Calculated properties

We ran transition-state theory on RPBE//r²SCAN+rVV10 on the reaction H* + H* → H2(g) (recombinative desorption) at the two atoms of one dimer (Si-H and Si-H) on otherwise clean Si(001)-2×1 at ε∥ = −1.5% (surface cell area 2.29 nm²) (remark: r2SCAN+rVV10 missed its lab check on barriers) and found that its base-10 logarithm of the barrier-crossing rate constant in s⁻¹ at 400 °C is -3.3, its base-10 logarithm of the barrier-crossing rate constant in s⁻¹ at 600 °C is 0.5, its base-10 logarithm of the barrier-crossing rate constant in s⁻¹ at 800 °C is 3.0 and its base-10 logarithm of the barrier-crossing rate constant in s⁻¹ at 1000 °C is 4.6.

We ran detailed balance with unit sticking on optB88-vdW//rev-vdW-DF2 on cyclo-CH<sub>2</sub>CH<sub>2</sub>CH<sub>2</sub>CH<sub>2</sub>CH<sub>2</sub>CH<sub>2</sub> adsorbed on Co(0001) (remark: the same calculation in rev-vdW-DF2 missed its lab check on binding energies) and found that its log₁₀ of the desorption rate coefficient in s⁻¹ at 200 °C is 8.0, its log₁₀ of the desorption rate coefficient in s⁻¹ at 300 °C is 9.2 and its log₁₀ of the desorption rate coefficient in s⁻¹ at 400 °C is 10.0.